Calculated properties

| Formula | Case | Theory | Remark | Energy change from the isolated neutral site and gaseous H2 to the final state [eV] |
|---|---|---|---|---|
| O vacancy near the HfO2/Ga-terminated GaAs(001) interface | 0.1 Å into the GaAs from interface 1, the upper cation-terminated (001) face of GaAs against HfO2, total charge 0, reaction: the O vacancy + H2 → 2 H on its cations | HISS | one path at one site in one model; the products have a lower arrangement; not checked against measurements | 0.66 |
| an O vacancy near the interface of SiO2 on GaN(1-100) | 0.7 Å into the amorphous SiO2 from interface 1, total charge 0, reaction: the O vacancy + H2 → 2 H on its cations | r2SCAN meta-GGA | one path at one site in one model; an end point may not be fully relaxed; the path dips below its end; the end differs between HSE06 and r2SCAN; not checked against measurements | 1.26 |